GGA-PBEsol run on α-Sn, substitutional Al atom (Al_Sn), 6.25% Al doping finished: DOS within ~0.4 eV of EF = 0.197 states/eV per atom
DFT-LDA run on TaNbSnTe6 (space group Cm) finished: DOS within ~0.4 eV of EF = 0.491 states/eV per atom, mixing energy relative to Ta2SnTe6 and Nb2SnTe6 in the C2/m structure = -0.061 meV/atom
WC run on NbAlC (space group P4/nmm), neutral Nb vacancy (V_Nb), simulation box of 48 atoms finished: DOS within ~0.4 eV of EF = 0.441 states/eV per atom
r2SCAN+SOC run on La2Pd3AgP4 (space group P-4m2) finished: DOS within ~0.4 eV of EF = 0.314 states/eV per atom
r2SCAN+rVV10 run on AgCuAl6 (space group Fm-3m) (remark: doubtful) finished: DOS within ~0.4 eV of EF = 0.371 states/eV per atom
DFT-LDA run on Ca2Au4Zn3Sn (space group P-4m2), neutral Zn vacancy (V_Zn) (8-fold site), simulation box of 30 atoms finished: DOS within ~0.4 eV of EF = 0.404 states/eV per atom
HSE run on Zr2In (space group P63/mmc), neutral H interstitial, 36-atom cell finished: DOS within ~0.4 eV of EF = 0.752 states/eV per atom
DFT-LDA run on MgPt7 (space group Fm-3m), Fe substituting for Pt (next to 12 Pt), 3.57% Fe finished: DOS within ~0.4 eV of EF = 0.940 states/eV per atom, spin polarization around the Fermi energy = 2.64 %, net spin magnetisation per cell = 3.585 μB, largest atomic spin magnetic moment = 2.903 μB
HSEsol run on Pd3NiGe4 (space group Pm), neutral Pd vacancy (V_Pd) (site 2 of 3), simulation box of 32 atoms finished: DOS within ~0.4 eV of EF = 0.240 states/eV per atom
HSE run on Co2Al2Ge (space group P-3m1), neutral Co interstitial (Co_i), simulation box of 30 atoms finished: DOS within ~0.4 eV of EF = 0.302 states/eV per atom
mTASK run on Fe2Al3Si (space group Fd-3m), Au replacing Fe (Au_Fe), substituted fraction x = 1/8 (remark: doubtful: the cells may be in different spin or electronic states, so their differences needn't come from the stated change) finished: DOS within ~0.4 eV of EF = 0.416 states/eV per atom, net spin magnetisation per cell = 2.816 μB
GGA-PBEsol run on Mg2Ti3AlS8 (space group R-3m), neutral antisite Al on the Ti sublattice (Al_Ti), simulation box of 28 atoms finished: DOS within ~0.4 eV of EF = 0.500 states/eV per atom, spin polarization around the Fermi energy = 33.64 %, net spin magnetisation per cell = 2.905 μB, largest atomic spin magnetic moment = 0.627 μB
PBEsol+SOC run on MnPt2Al4 (space group R-3m) finished: DOS within ~0.4 eV of EF = 0.581 states/eV per atom, largest atomic spin magnetic moment = 2.538 μB, maximum absolute local orbital moment = 0.036 μB
r2SCAN+D3(BJ)-ATM run on BaTi4O6 (space group P4/mmm) finished: DOS within ~0.4 eV of EF = 0.428 states/eV per atom
HSE run on BaPt2As2 (space group I4/mmm), Si replacing As (Si_As), substituted fraction x = 1/10 finished: DOS within ~0.4 eV of EF = 0.367 states/eV per atom
r2SCAN+D3(BJ) run on Sc2PAs (space group R-3m), neutral P vacancy, 28-atom cell finished: DOS within ~0.4 eV of EF = 0.213 states/eV per atom
r2SCAN+SOC run on Y8ZnP3Te4 (space group R-3m), neutral Y vacancy (V_Y) (next to 3 P and 3 Te), simulation box of 32 atoms finished: DOS within ~0.4 eV of EF = 0.411 states/eV per atom
r²SCAN run on HfTi7N8 (space group C2/m) finished: DOS within ~0.4 eV of EF = 0.416 states/eV per atom
r²SCAN run on ZrPdNiSn (space group F-43m), neutral Zr vacancy, 32-atom cell finished: DOS within ~0.4 eV of EF = 0.513 states/eV per atom
r2SCAN+rVV10 run on Cu2Ru10Ir15Co9 (space group P31m), two dopants in close proximity finished: DOS within ~0.4 eV of EF = 0.934 states/eV per atom, spin polarization around the Fermi energy = -2.25 %, net spin magnetisation per cell = 19.37 μB, largest atomic spin magnetic moment = 1.990 μB
BEEF-vdW run on La6CoZn2 (space group P-62m) finished: DOS within ~0.4 eV of EF = 1.315 states/eV per atom
HSE run on Sn5Ge9Si2 (space group Cm), neutral Sn vacancy (V_Sn) (site 5 of 5), simulation box of 48 atoms finished: DOS within ~0.4 eV of EF = 0.142 states/eV per atom
HSE run on Ti2SiAsTe2, neutral Te vacancy (V_Te) in a sheet, simulation box of 24 atoms finished: DOS within ~0.4 eV of EF = 0.351 states/eV per atom
GGA-PBEsol run on SnGe11 (space group R3), As substituting for Ge (site 2 of 7), 1 in 44 finished: DOS within ~0.4 eV of EF = 0.160 states/eV per atom